4H-SiC(0001), with one H on each top Si atom, etch step (*C)2Si(OH)2 + H2O(g) → (*C)Si(OH)3 + *CH (H2O breaking the Si-C back bond; once the site has reacted with 1 H2O), 0.98 nm² cell by r2SCAN+rVV10 (remark: on the hexagonally stacked one of this polytype's two terraces; charges from the smooth valence density) → Bader charge of the reacting C atom at the transition state -2.67 e, Bader charge of the reacting Si atom at the transition state 3.01 e, Bader charge of the reacting O atom at the transition state -1.42 e, Bader charge of the reacting H atom at the transition state 0.67 e
GaSb (110) surface, otherwise clean, reaction H2(g) + CH3* → H* + CH4(g) (exchange with a surface group; the molecule's H atom bonds to the surface group's C atom, and the rest of the molecule stays on the surface) at a surface Ga atom, H bonded to a neighbouring Sb, A = 1.58 nm² per cell by r2SCAN+rVV10 → Bader charge of the reacting C atom at the transition state -0.44 e